[rev-vdW-DF2//r2SCAN+rVV10] (101) surface of α-cristobalite SiO2 with a single-silanol density of 4.9 nm⁻², etch step (*O)3Hf(OH) + HF(g) → (*O)3HfF + H2O(g) (HF replacing OH; Hf in place of the reacting Si atom), computational cell spanning 1.63 nm² in the surface plane (remark: r2SCAN+rVV10 missed its lab check on barriers; a barrierless path may exist; a higher saddle may lie on the way; the saddle covers only a later part of the step): ΔE‡ relative to the initial state of the path = 0.41 eV, saddle-point energy relative to the separated-reactant asymptote = -1.07 eV, overall activation energy (maximum energy rise from any state to any later state, desorption included) = 1.01 eV